With DFT-r2SCAN, we obtain for CuMn₃ (Pmmn) (ε_[001] = -2.25%, uniaxial) (remark: doubtful) a total magnetic moment per atom of 0.76 Bohr magnetons per atom.
With TASK, we obtain for BiVCl6 (R-3) a total magnetic moment per atom of 0.25 Bohr magnetons per atom.
Calculations on Ga₆Zn₆Fe (C2/m) with DFT (LDA) yield a total magnetic moment per atom of 0.02 Bohr magnetons per atom.
With DFT-r2SCAN, we obtain for CrV2Te4 (Cm) a total magnetic moment per atom of 0.30 Bohr magnetons per atom.